According to r2SCAN, Hf₂Zr₂Si₇P [No. 12] has an atomic volume of 16.6 Å3/atom.

According to r2SCAN, the (131̄) facet of TiNbGaGe₃ [No. 5] has a surface energy σ of 1.58 J/m².

At the B3LYP level, BeCd7SnSi7As12P4 [P1] shows an energy above the lowest-energy combination of other phases of 40 meV atom⁻¹.

At the r2SCAN level, KSbO₂ [No. 15] shows a net spin moment of 0.00 Bohr magnetons per atom.

According to r2SCAN, the (013) facet of VMo₂Si₆ [No. 71] has a WF of 4.51 eV.

At the G0W0 with spin-orbit coupling level, HfB2O5 [P21/c] shows a calculated VBM–CBM gap of 7.17 eV.

At the r2SCAN level, BaCuSi [No. 198] shows a ΔEf of -0.35 eV atom⁻¹.

According to the study of adsorption in HSE06 (starting from r2SCAN's structures), the (101̄2) facet of NiCuAl₃ [No. 164] has a H adsorption energy (HSE06) of -0.26 eV.

According to r2SCAN, NaSnSbO₃ [No. 198] has a volumetric mass density of 4.31 g/cm3 and a cohesive energy of 3.97 eV atom⁻¹.

According to r2SCAN+rVV10, Mn₃PdO₈·4H₂O [No. 2] has a ΔEf of -1.30 eV atom⁻¹.

At the r2SCAN+D4 level, La5Pt2Bi5 [P-3m1] shows a net spin moment of 0.00 Bohr magnetons per atom.

At the r2SCAN+rVV10 level, Tl₂LaSb₄O₁₂Cl [No. 148] shows a ΔEf of -1.82 eV atom⁻¹.